Co4Fe2InGe [P4/nmm] by WC → net magnetic moment μ 1.35 μB per atom
RuNi2Ga [Fm-3m] by PBE+rVV10L → net magnetic moment μ 0.30 μB per atom
Ca2MnGaF9 [P2_1] by r²SCAN → net magnetic moment μ 0.39 μB per atom
HfCr4C5 [R-3m] by r²SCAN → net magnetic moment μ 0.70 μB per atom
Fe5Ni [P-6m2], at the lattice parameters of Ru5Ni by GGA-PBE → net magnetic moment μ 2.40 μB per atom
Mn2Fe3 [Fmmm], -3.6% biaxial strain in the (001) plane, other dimensions held by GGA-PBEsol → net magnetic moment μ 1.44 μB per atom
elpasolite Rb2KVF6, under uniaxial strain of -3.6% in the [111] direction by LAK → net magnetic moment μ 0.20 μB per atom
Sr2TiRuO6 [P4/mmm], P = 2 GPa by SCAN (remark: doubtful) → net magnetic moment μ 0.05 μB per atom